Computed values

At the harmonic transition-state theory on rev-vdW-DF2 level, the reaction C2* → 2 C* on Co/Si-terminated CoSi(100) precovered with 15.4 Si per nm² (1.17 nm² cell) (remark: this method missed its lab check on clean surfaces' barriers; the surface itself rearranges; the layer rearranges into a higher form than its reference, and a lower one may exist) shows a log₁₀ of the forward rate constant kf (s⁻¹) at 200 °C of 0.9, a log₁₀ of the forward rate constant kf (s⁻¹) at 300 °C of 3.0, a log₁₀ of the forward rate constant kf (s⁻¹) at 400 °C of 4.5 and a 300 °C reverse rate constant per site at unit coverages, log10(k/s⁻¹) of -3.6. According to r2SCAN meta-GGA, Co migration by the vacancy mechanism in TiN [Fm-3m] (on N's site, paired with a vacancy of N) has a Bader charge on Co at the saddle point of -1.04 e, a μ(Co) at the transition state of 0.0 Bohr magnetons, a defect relaxation volume in the saddle-point configuration of 13.5 Å³, a minimum Co-N distance at the transition state of 1.85 Å and a minimum Co-Ti distance at the transition state of 2.19 Å. At the r²SCAN+rVV10 level, a neutral B atom on Si's site in H-covered (11-20) face of 4H-SiC (1.07 nm² cell) shows a Bader charge of the B atom (in the top atomic layer) of 1.86 e, a Bader charge of the B atom (in the third atomic layer) of 1.72 e, a Bader charge of the B atom (in the fourth atomic layer) of 1.72 e, a Bader charge of the B atom (in the fifth atomic layer) of 1.72 e and a Bader charge of the B atom (in the top atomic layer, without that site's H) of 1.98 e. According to r2SCAN meta-GGA, a-In-Ga-O (In:Ga = 3:1) containing an O_i defect (at a site where it rests at charge 0 as a peroxide ion, with O bonded to Ga at 1.95 Å, In at 2.22 Å, and O bonded to Ga at 1.93 Å, In at 2.33 Å) (remark: a learned potential made the glass; not checked against measurements, and a related check on crystals missed; one site in one model) has a (0/2−) charge transition level above the VBM of 0.86 eV. At the r²SCAN + a Boltzmann size-effect model level, NaTl-type LiZn [Fd-3m] ((111) top surface, current in that plane and perpendicular to [10-1], single crystal with fully diffuse surfaces) (remark: not checked against measurements; its bulk resistivity comes from a calculation that missed its lab check) shows a resistivity of a 5 nm wide square wire at 295 K of 23.2 μΩ-cm, a resistivity of a 10 nm wide square wire at 295 K of 15.1 μΩ-cm and a resistivity of a 20 nm wide square wire at 295 K of 11.1 μΩ-cm. At the LDA on r²SCAN+rVV10 geometries level, V_O at the 180° (010) DW in polar o-phase Hf0.5Zr0.5O2 (Pca2_1) (with the tetragonal pattern reversed and the polar layers in register, which is locally Pbca, cations ordered in planes that alternate along c, charge +1, defect at (0.25, 0.75, 0.25) of the non-polar parent's cell, 3-fold O site, one defect per 53 Å² of wall, wall moving with oxygen crossing the cation plane) (remark: not checked against measurements) shows an Eb of the pristine domain wall (same wall area) of 0.766 eV. At the RPBE//rev-vdW-DF2 level, the reaction CH2CHC* → CHCHC* + H* on Mo/Si-terminated tetragonal MoSi2(110) (remark: not checked against measurements) shows a ΔrE for separately adsorbed species of 0.26 eV. According to BEEF-vdW on rescaled rev-vdW-DF2 geometries, hydrogen outdiffusion at silicon-terminated tetragonal WSi2(112) (the most weakly bound atom of an adsorbed layer of 9.7 H atoms/nm² (8 per cell), with the others left on the surface, from its most stable site up to 2.15 Å deep to that on the surface) (remark: not checked against measurements) has an overall barrier height excluding zero-point energy of 0.46 eV. According to transition-state theory on r²SCAN+rVV10, a single copper adatom supported on monolayer HfS2 in the 1T phase (remark: this method missed its lab check on barriers; may depend on the cell and k-mesh) has an adatom hop rate per path along the easy diffusion direction at 25 °C of 5100 s⁻¹, an adatom hop rate per path along the easy diffusion direction at 100 °C of 300000 s⁻¹, an adatom hop rate per path along the easy diffusion direction at 250 °C of 3.1e+07 s⁻¹ and an adatom hop rate per path along the easy diffusion direction at 400 °C of 4.1e+08 s⁻¹. At the r²SCAN+rVV10 level, a 3-layer stack of BN in Ab Ca Ab stacking (sites lettered from the bottom, anions in capitals, in an applied vertical field D/ε0, positive upward, atoms held fixed, steps are vacuum above minus below, without the applied field's own drop) (remark: not checked against measurements) shows a potential jump in a -2 V/nm applied perpendicular field of -1235.0 mV, a potential jump in a -1 V/nm applied perpendicular field of -617.5 mV, a potential jump in a -0.4 V/nm applied perpendicular field of -247.0 mV, a potential jump in a 0 V/nm applied perpendicular field of 0.0 mV, a potential jump in a 0.4 V/nm applied perpendicular field of 247.1 mV and a potential jump in a 1 V/nm applied perpendicular field of 617.5 mV. According to LDA on r²SCAN+rVV10 geometries, a parallel-plate capacitor of wurtzite-type AlN(0001) with both W(110) plates grounded (12 cation planes thick, bcc W strained to fit the film, abrupt single-domain model) (remark: the same calculation in HSE06 missed its lab check) has a conduction-band offset from the electrode Fermi level (P away from the interface) of 1.76 eV, an electron Schottky barrier height with polarization pointing toward the interface of 2.57 eV, an EF − EV at the interface that the polarisation points away from of 2.57 eV and a hole Schottky barrier height with polarization pointing toward the interface of 1.77 eV. According to r²SCAN+rVV10, HfCl4 adsorbed on a full inhibitor layer of (dimethylamino)trimethylsilane (bound by SiMe3(NMe2) → SiC5H14N* + ½ H2; 1.8 per nm²), less one molecule per cell, on Pt(111) (clean surface) (1.67 nm² cell) (remark: not checked against measurements) has an E_ads of the molecule (negative = bound) of -2.58 eV. At the r²SCAN+rVV10//rev-vdW-DF2 level, the reaction RuO(PhEt)* → RuO* + PhEt* on Ru(10-15) (PhEt: ethylbenzene) (remark: the same calculation in rev-vdW-DF2 missed its lab check; the barrier may be too low, as DFT didn't follow the whole path) shows a transition-state energy relative to the adsorbed reactant of 0.28 eV. According to r²SCAN+rVV10, the etch step (*Si)CF3 + HF(g) → *SiF + CHF3(g) (HF breaking the last C-Si back bond; once the site has reacted with 2 F2; C in place of the reacting Si atom) on Si(100)-(2×1), with one F on each dimer atom (1.18 nm² cell) (remark: not checked against measurements; may include the relief of strain in an etched pit) has a ΔE_rxn with reactants and products at infinite separation of -1.39 eV, a reaction energy before product desorption (relative to isolated reactants) of -1.76 eV and a desorption energy of the gas-phase product of 0.37 eV. At the ωB97M-V//ωB97X-D3(BJ) level, gas-phase Ru(CO)3⁺ production via e⁻ + Ru(CO)3(NH3) → Ru(CO)3⁺ + NH3 + 2e⁻ (remark: not checked against measurements; far from the other functionals) shows a thermochemical threshold at 0 K of 8.54 eV. According to HSE06 on r²SCAN geometries, a Zn atom (bonded to 5 O; 3.44 Å from the defect) at interstitial H (charge -1; as H on metal; nearest metals Zn at 1.7 Å, Zn at 1.9 Å, In at 2.5 Å, Zn at 2.6 Å and Zn at 2.7 Å) in amorphous ternary oxide containing indium and zinc in a mole ratio of 1 to 5 (remark: such values missed their lab check; a learned potential made the glass; usually not the lowest form at this charge) has a ⁶⁷Zn quadrupolar coupling constant C_Q of 20.4 MHz. According to transition-state theory on HSE06-D3(BJ)//r²SCAN+rVV10, the reaction Zr(NMe2)4 → Zr(NMe2)3* + NMe2* (Zr(NMe2)4 = tetrakis(dimethylamido)zirconium) at a full inhibitor layer of (dimethylamino)trimethylsilane (bound by SiMe3(NMe2) + H* → SiC3H9* + C2H7N; 3.0 per nm²) on hydroxylated monoclinic ZrO2(-111) with 4.5 bridging OH nm⁻² (1.33 nm² cell, gas at 10 Pa) (remark: not checked against measurements; a higher saddle may lie on the way; from a constrained structure, not a true saddle; other bonds change too; with estimated vibrations) has a log10 of the net rate per site in s⁻¹ at 150 °C, for this reaction in the absence of competing ones of -41.1, a log10 of the net rate per site in s⁻¹ at 250 °C, for this reaction in the absence of competing ones of -34.8 and a log10 of the net rate per site in s⁻¹ at 350 °C, for this reaction in the absence of competing ones of -30.6. At the HSE06 hybrid DFT level, diffusion of interstitial S in alpha-alumina (path: the lowest for long-range travel, charge -2) (remark: a rival form or path lies close; not checked against measurements) shows a minimum eigenvalue of ΔPij = Pij(saddle) − ⟨Pij(ground state)⟩, averaged over orientations, P being the elastic dipole tensor (positive for expansion) of -10.3 eV, an intermediate principal value of the saddle-point elastic dipole tensor relative to the orientation-averaged ground state (positive = expansive) of -4.6 eV and a max. principal value of the migration dipole tensor, transition state minus orientational average of the ground state (> 0 for expansion) of 5.8 eV. According to HSE06 hybrid DFT, a Ba-on-Hf substitution in ferroelectric orthorhombic hafnium oxide (remark: the host's gap may be too narrow) has a (0/−) charge transition level above the VBM of 1.02 eV, a (0/−) charge transition level below the CBM of 5.05 eV, a (−/2−) charge transition level above the VBM of 1.46 eV and a (−/2−) charge transition level below the CBM of 4.62 eV. According to HSE06 hybrid DFT, F adatom on free-standing monolayer 2H-MoSe2 (remark: not checked against measurements) has a formation energy of the neutral defect relative to gas-phase F2 of -0.47 eV. At the HSE06-D3(BJ)//r²SCAN+rVV10 level, the reaction Sn (adatom) + Ga (top layer) → Sn (top layer) + Ga (adatom) (an adatom's exchange into the top layer) on clean GaAs (110) (1.35 nm² cell) (remark: not checked against measurements) shows a ΔrE of -0.12 eV. According to LAK on r²SCAN geometries, a metal with a share of the trapped electrons at interstitial H (charge -1; with two electrons trapped on metals) in amorphous ternary oxide containing gallium and zinc in a mole ratio of 1 to 1 (remark: such values missed their lab check; a learned potential made the glass; some sites may ionize in a larger cell; most sites include a lasting rearrangement of the glass; most sites are probably less stable than at charge +1) has an absolute ⁷¹Ga C_Q (highest of 6 sites where that metal is Ga) of 40.3 MHz and a 1σ spread of the ⁷¹Ga NQCC (C_Q, absolute value) across 6 Ga-occupied sites of 7.2 MHz. According to RPBE, MeNH2 adsorbed on bare cubic TaN(100), distorted (coverage 0.65 per nm², intact) (remark: the same calculation in r2SCAN+rVV10 missed its lab check; the thin slab distorts; the surface is metastable, as it has a lower form) has an Ead (negative values indicate attraction to the surface) of -0.75 eV. At the ωB97X-D3(BJ) level, the product complex of the gas-phase protolysis Co(tmeda)Cl2 + HI → Co(tmeda)ClI + HCl (quartet; tmeda: tetramethylethylenediamine) shows a length of the Co–Cl bond that is cleaved in the reaction of 4.64 Å, a Mayer bond order (MBO) of the Co–Cl bond cleaved during the reaction of 0.00, a length of the H–I bond that is cleaved in the reaction of 2.48 Å, a Mayer bond order (MBO) of the H–I bond cleaved during the reaction of 0.14, a Co–I distance (bond formed in the reaction) of 2.55 Å and a MBO(Co–I) for the bond formed during the reaction of 0.83. At the HSE06 on r²SCAN geometries level, an O atom (bonded to 3 In; 3.92 Å from the defect) at interstitial H (charge +1; as a hydroxyl; nearest metals Ga at 2.5 Å, In at 2.5 Å, In at 2.5 Å, Zn at 2.7 Å and In at 3.3 Å) in amorphous In-Ga-Zn-O (In:Ga:Zn = 4:1:1) (remark: such values missed their lab check; a learned potential made the glass) shows a C_Q (e²qQ/h) of ¹⁷O of 5.50 MHz. According to BEEF-vdW on rev-vdW-DF2 geometries, an ordered monolayer of the alkyne C20H38 (R-C≡CH → RCC* + ½ H2, R = octadecyl) on bare Cu(100) (remark: not checked against measurements; a small difference, which magnifies errors) has a grafting energy per additional molecule between grafting densities of 3.94 and 4.51 nm⁻² (negative = favourable) of -1.1 eV and a grafting energy per additional molecule between grafting densities of 4.51 and 5.26 nm⁻² (negative = favourable) of -0.8 eV. At the r2SCAN meta-GGA level, a complex of a P-site vacancy and a Si-on-Ga substitution in zinc-blende gallium phosphide [F-43m, no. 216] (in its lowest form at each charge) (remark: not checked against measurements) shows a V_rel (q = 0) of -14.5 Å³, a lower bound over defect orientations of the formation energy change per unit tensile biaxial strain in the (001) plane, defect charge 0 of 39 meV/%, an upper bound over defect orientations of the formation energy change per unit tensile biaxial strain in the (001) plane, defect charge 0 of 196 meV/%, a minimum ∂E_form/∂ε over orientations, uniaxial tension along [110] with lateral relaxation, charge state 0 of -15 meV/% and a highest slope of formation energy vs. tensile strain among defect orientations, uniaxial stress along [110], charge 0 of 170 meV/%. According to HSE06 ΔSCF on r²SCAN geometries, As on N's site next to P on N's site in wurtzite GaN [P63mc] (charge +2, atom: As with 4 Ga at 2.31 to 2.52 Å and 1 P at 2.46 Å, part of the defect) (remark: such values missed their lab check) has a ΔEB(As 3d) relative to As_Ga (q = +2) of -3.01 eV. According to r²SCAN+rVV10, three-coordinated Si defect (2 × N, 1 × O neighbors) near the interface of Si(001) with Si2N2O (3.4 Å into the amorphous Si2N2O from interface 2, total charge 0, reaction: Si• + NH3 → Si-NH2 + H) (remark: one path at one site in one model; the bonds that change differ from those named; the released atom ends up bonded, not free; not checked against measurements) has a reverse reaction barrier of 1.26 eV. At the DFT (PBEsol) level, Sc randomly substituted for Al in Al2Sc [Fd-3m, no. 227] (5.9 per 100 lattice sites, or 9% of the Al sites) shows a smallest nearest-neighbour separation between scandium atoms of 2.66 Å, a minimum Sc–Al nearest-neighbor distance of 2.69 Å and a smallest nearest-neighbour separation between aluminum atoms of 2.59 Å. At the r²SCAN + Boltzmann transport with a constant mean free path level, Ta2Te3 [C2/m, no. 12] (r2SCAN structure, axes b < c < a) (remark: this method missed its lab check; without dispersion, so weakly bound layers or chains may lie too far apart; so anisotropic that a polycrystal's value can lie far from the mean) shows a directional mean of the ordinary Hall coefficient for ωcτ ≪ 1 at 295 K (RH < 0 for electrons) of -12.0 ×10⁻¹⁰ m³/C. According to r²SCAN+rVV10//rev-vdW-DF2, the conversion of cyclo[CH(SiI)CHCHCHCH]* to cyclo[CH(Si)CHCHCHCH]* + I* over PtSi(011) (Si-terminated, axes chosen so that b < a < c) (remark: the same calculation in rev-vdW-DF2 missed its lab check; the saddle has no imaginary mode on a rigid slab) has a transition-state energy relative to the adsorbed reactant of 0.49 eV.